Crystal, Symmetry, Case, Theory, Remark, Result
β-Si3N4(0001) with a mixed termination of 6.0 NH and 6.0 F per nm², -, "etch step (*N)2(*NH)SiF + HF(g) + HF(g) → (*N)(*NH)SiF2 + *NH + HF(g) (HF breaking the Si-N back bond (to *N), with a second HF as the proton's relay), 1.50 nm² surface cell", r2SCAN+rVV10, the saddle may be that of another motion, vibrational zero-point correction to ΔE‡ with respect to the pre-reaction adsorption complex 0.04 eV; ZPE correction to the transition-state energy relative to the separated reactants 0.19 eV
clean anatase TiO2(101), -, "Cl atom (bonded to Si, and to Ti of the surface; one of 2 alike) of intact adsorbed SiHCl3, at a coverage of 0.86/nm²", r2SCAN ΔSCF on r2SCAN+rVV10 geometries, "its lab check passed, but had no case like this; at best metastable, as a reacted form is lower", "Cl 2p3/2 core-level binding energy (CLBE, from the surface's pre-adsorption vacuum level, aligned to one measured peak) 206.01 eV"
bare Mo(110), -, "one impact of a neutral 50 eV Ar atom, incident along the normal, on a line that passes 0.87 Å from Mo at the top and 0.84 Å from Mo 2.1 Å below the top, slab at 0 K, at the moment of the greatest force on the projectile", PBEsol on r2SCAN geometries, "not checked against measurements; one trajectory, not a mean", potential energy referenced to the undisturbed surface and a distant projectile 24.03 eV
Mg at the Σ9 (114)[1-10] symmetric tilt grain boundary in fcc Rh, -, "substituting on the most compressed Rh site, one solute atom per 1.23 nm²", r2SCAN, this method missed its lab check, energy of the segregated solute minus that of the solute on a substitutional site in bulk Rh 0.08 eV
amorphous SiO2 surface with 4.1 OH groups per nm², -, "band of the antisymmetric deformation of CH3 bonded to N (2 modes per cell) at the reacting site after the step O-H* + (O)2Hf(NEtMe)2* → (O)3Hf(NEtMe)* + HNEtMe (earlier: Hf(NEtMe)4 binds at O-H and loses NEtMe as HNEtMe, then the grafted group loses NEtMe as HNEtMe to another O-H), cell area 1.5 nm²", r2SCAN+rVV10, "one small patch, and a learned potential made the glass; the product may have lower forms", contrib. of named motion to band 72 %
added silver atom in amorphous SiO2 of normal density made by bond switching, -, "+1 charge state, average over supercells", r2SCAN, not checked against measurements; the glass is a bond-switching model, "Em (10 Å, from lowest-energy site) 0.58 eV"
H3PO4 attack on Si(OH)3-OH in water with cleavage of the Si-O bond, -, "6 added explicit waters, c(etchant) = 1 mol/L, along the associative path", r2SCAN-D4/SMD//B3LYP-D4, this method missed its lab check, ΔG‡ at 25 °C (maximum rise in G from the reactants or any prior minimum) 58.9 kJ/mol; log10 of the Eyring rate constant per bond (s⁻¹) at 25 °C and 1 M etchant 2.5
HfSiO4, I41/amd, "B on Si's site next to a vacancy of O, charge +2, spin 1/2, about Cs symmetry, nucleus: O with 1 B at 1.34 Å and 2 Hf at 2.19 to 2.31 Å, 2.39 Å from the atom with the most spin, mean of 2 alike", HSE06, -, site-projected net spin of p character (PAW sphere) 0.058 electrons